Computed values

Sr8Ta15SbO48 (P1, #1) | r2SCANh | calculated band-gap energy 4.7 eV
In5P3S3 (Cm, #8), neutral S vacancy defect, S-rich | r2SCAN+rVV10 | energy of formation 2.5 eV
YPd3Ga2 (P6_3/mmc, #194) | r²SCAN | volume 17 Å³ per atom
ScNiZn (Pnma, #62) | r2SCAN+rVV10 | density 6.19 g/cm3 | energy relative to competing phases 21 meV atom⁻¹ | cohesive energy 4.06 eV per atom | density of states at the Fermi level 0.49 per eV per atom
Al5Sb3Te3 (Pmm2, #25) | r²SCAN | r2SCAN electronic dielectric constant 8.49
ScZn2Ge (P4/mmm, #123) | r²SCAN | average formation energy E_f for a vacancy set 1.02 eV
Ni2MnGe (I4/mmm, #139) | r²SCAN | E_form -0.3 eV per atom
orthorhombic palladium monogermanide | r²SCAN | E_form of the lowest-energy stoichiometric antisite pair 2.01 eV